formula; symmetry; theory; maximum polar LO phonon wavenumber [cm-1]
PbIBr; Pnma; r2SCAN and r2SCAN+rVV10; 145
CdSbS2Br; C2/m; r2SCAN; 336
Ca2VN3; C2/c; r2SCAN; 965
intermetallic ScNbPt2Sn2; Pmn21; r2SCAN; 263
strontium zirconium tungsten oxide SrZrWO6; P-31c; r2SCAN; 731
K4CuV5O15Cl; P4; r2SCAN and HSE06; 1060
C4H7KO6; Cc; r2SCAN and r2SCAN+rVV10; 3510
barium titanium oxide BaTi5O11; P21/c; r2SCAN; 866